| Crystal | Case | Theory | Remark | Standard electrode potential vs SHE [V] |
|---|---|---|---|---|
| the aqueous half-reaction [AsO2(C2O4)(OH)]²⁻ + 2 H⁺ + 2 e⁻ ⇌ [AsO(C2O4)(OH)]²⁻ + H2O | ligand, in any protonation state: oxalate | ωB97M-V/C-PCM//B3LYP-D4 with no outer waters | the same calculation in ωB97M-V/SMD missed its lab check | 0.46 |
| one-electron reductive loss of 2 H<sub>2</sub>O from aqueous [Cu(CH<sub>5</sub>N)(H<sub>2</sub>O)<sub>5</sub>]²⁺ giving [Cu(CH<sub>5</sub>N)(H<sub>2</sub>O)<sub>3</sub>]⁺ | ligand, in any protonation state: methylamine | LC-ωPBE-D3(BJ)/SMD//B3LYP-D4 with no outer waters and a literature proton hydration energy | the same calculation in ωB97M-V/SMD missed its lab check; the method's mean absolute error on like measurements is 0.44 V | 0.70 |
| aqueous redox couple [Cu(C<sub>6</sub>H<sub>5</sub>O<sub>3</sub>)(H<sub>2</sub>O)<sub>4</sub>]⁺/[Cu(C<sub>6</sub>H<sub>5</sub>O<sub>3</sub>)(H<sub>2</sub>O)<sub>2</sub>], written as [Cu(C<sub>6</sub>H<sub>5</sub>O<sub>3</sub>)(H<sub>2</sub>O)<sub>4</sub>]⁺ + e⁻ ⇌ [Cu(C<sub>6</sub>H<sub>5</sub>O<sub>3</sub>)(H<sub>2</sub>O)<sub>2</sub>] + 2 H<sub>2</sub>O | ligand, in any protonation state: maltolate | PBE0-D3(BJ)/SMD//B3LYP-D4 with 12 explicit outer waters | the method's mean absolute error on like measurements is 0.19 V | 0.08 |
| the aqueous half-reaction [GeCl2(OH)2(H2O)] + 2 H⁺ + 2 e⁻ ⇌ [GeCl2(H2O)] + 2 H2O | - | DLPNO-CCSD(T)/CBS//B3LYP-D4 plus ωB97M-V/SMD solvation with no outer waters | the same calculation in ωB97M-V/SMD missed its lab check; the method's mean absolute error on like measurements is 0.29 V | 0.12 |
| the aqueous half-reaction [WO2F2(OH)(H2O)]⁻ + H⁺ + e⁻ ⇌ [WOF2(OH)2]⁻ + H2O | - | ωB97M-V/SMD//B3LYP-D4 with 12 explicit outer waters | the method's mean absolute error on like measurements is 0.19 V | -0.57 |
| aqueous [WOF(OH)<sub>2</sub>(H<sub>2</sub>O)<sub>2</sub>]/[WF(OH)<sub>4</sub>(H<sub>2</sub>O)]⁻ redox couple | - | PBE0-D3(BJ)/SMD//B3LYP-D4 with 12 explicit outer waters | the method's mean absolute error on like measurements is 0.19 V | -1.23 |
| aqueous half-reaction [TiOCl4]²⁻ + H2O + H⁺ + e⁻ ⇌ [TiCl4(OH)(H2O)]²⁻ | - | ωB97M-V/C-PCM//B3LYP-D4 with no outer waters | the same calculation in ωB97M-V/SMD missed its lab check | 0.16 |
| the aqueous half-reaction [VOF2(H2O)3] + H⁺ + e⁻ ⇌ [VF2(OH)(H2O)3] | - | ωB97M-V/C-PCM//B3LYP-D4 with no outer waters | the same calculation in ωB97M-V/SMD missed its lab check | 0.53 |
| half-cell reaction [VOF<sub>3</sub>(H<sub>2</sub>O)]⁻(aq) + H<sub>2</sub>O + H⁺(aq) + e⁻ ⇌ [VF<sub>3</sub>(OH)(H<sub>2</sub>O)<sub>2</sub>]⁻(aq) in water | - | PBE0-D3(BJ)/SMD//B3LYP-D4 with no outer waters | the same calculation in ωB97M-V/SMD missed its lab check; the method's mean absolute error on like measurements is 0.38 V | 0.05 |
| one-electron reduction of [WOF<sub>3</sub>(H<sub>2</sub>O)<sub>2</sub>] to [WF<sub>3</sub>(OH)(H<sub>2</sub>O)<sub>2</sub>] in water with uptake of one H⁺ | - | ωB97M-V/SMD//B3LYP-D4 with 12 explicit outer waters | the method's mean absolute error on like measurements is 0.19 V | -0.78 |
| aqueous half-reaction [Ni(NH<sub>3</sub>)(H<sub>2</sub>O)<sub>5</sub>]³⁺ + e⁻ → [Ni(NH<sub>3</sub>)(H<sub>2</sub>O)<sub>5</sub>]²⁺ | - | ωB97M-V/SMD//B3LYP-D4 with no outer waters and a literature proton hydration energy | this method missed its lab check; the method's mean absolute error on like measurements is 0.49 V | 3.41 |
| aqueous half-reaction [WOF<sub>3</sub>(OH)(H<sub>2</sub>O)]⁻ + H⁺ + e⁻ → [WF<sub>3</sub>(OH)<sub>2</sub>(H<sub>2</sub>O)]⁻ | - | LC-ωPBE-D3(BJ)/SMD//B3LYP-D4 with no outer waters | the same calculation in ωB97M-V/SMD missed its lab check; the method's mean absolute error on like measurements is 0.44 V; a species may have a lower form | -0.91 |
| the aqueous half-reaction [Ni(HO2)(H2O)5]²⁺ + e⁻ ⇌ [Ni(HO2)(H2O)5]⁺ | ligand, in any protonation state: peroxide | PBE0-D3(BJ)/SMD//B3LYP-D4 with 12 explicit outer waters | the method's mean absolute error on like measurements is 0.19 V; a ligand is largely a radical, so the oxidation state is only formal | 1.06 |
| aqueous redox couple [Cu(C<sub>2</sub>H<sub>4</sub>NO<sub>2</sub>)(H<sub>2</sub>O)<sub>3</sub>]⁺/[Cu(C<sub>2</sub>H<sub>4</sub>NO<sub>2</sub>)(H<sub>2</sub>O)], written as [Cu(C<sub>2</sub>H<sub>4</sub>NO<sub>2</sub>)(H<sub>2</sub>O)<sub>3</sub>]⁺ + e⁻ ⇌ [Cu(C<sub>2</sub>H<sub>4</sub>NO<sub>2</sub>)(H<sub>2</sub>O)] + 2 H<sub>2</sub>O | ligand, in any protonation state: acetohydroxamate | ωB97M-V/SMD//B3LYP-D4 with 12 explicit outer waters | the method's mean absolute error on like measurements is 0.19 V | 0.00 |
| cathodic half-reaction [PtCl(OH)<sub>5</sub>]²⁻ + 2 H⁺ + 2 e⁻ → [PtCl(OH)<sub>3</sub>]²⁻ + 2 H<sub>2</sub>O in aqueous medium | - | PBE0-D3(BJ)/SMD//B3LYP-D4 with no outer waters | the same calculation in ωB97M-V/SMD missed its lab check; the method's mean absolute error on like measurements is 0.38 V | 0.91 |
| the aqueous half-reaction [Sn(C6H6O7)(OH)2(H2O)2] + 2 e⁻ ⇌ [Sn(C6H4O7)(H2O)]²⁻ + 3 H2O | ligand, in any protonation state: citrate | PBE0-D3(BJ)/SMD//B3LYP-D4 with no outer waters and a literature proton hydration energy | the same calculation in ωB97M-V/SMD missed its lab check; the method's mean absolute error on like measurements is 0.38 V | 0.09 |
| aqueous [Co(C<sub>5</sub>H<sub>7</sub>O<sub>2</sub>)(H<sub>2</sub>O)<sub>4</sub>]²⁺/⁺ couple | ligand, in any protonation state: acetylacetonate | ωB97M-V/SMD//B3LYP-D4 with no outer waters and a literature proton hydration energy | this method missed its lab check; the method's mean absolute error on like measurements is 0.49 V | 1.92 |
| aqueous [Ni(HO<sub>2</sub>)(H<sub>2</sub>O<sub>2</sub>)(O<sub>2</sub>)(H<sub>2</sub>O)<sub>3</sub>]/[Ni(HO<sub>2</sub>)<sub>3</sub>(H<sub>2</sub>O)<sub>3</sub>]⁻ redox couple | ligand, in any protonation state: peroxide | LC-ωPBE-D3(BJ)/SMD//B3LYP-D4 with no outer waters and a literature proton hydration energy | the same calculation in ωB97M-V/SMD missed its lab check; the method's mean absolute error on like measurements is 0.44 V; a ligand is largely a radical, so the oxidation state is only formal | -0.02 |